Crystal & Case & Functional & min. Sn-Rh interatomic distance, d_min [angstrom] & tin solute charge by Bader partitioning [e] & Normal expansion relative to the clean grain boundary [angstrom] \\
\hline
Sn at the Σ11 [1-10] symmetric tilt grain boundary with (113) boundary plane in fcc Rh & substitutional at Rh site, 2.78 solute atoms/nm² & r2SCAN & 2.71 & 0.85 & 0.10 \\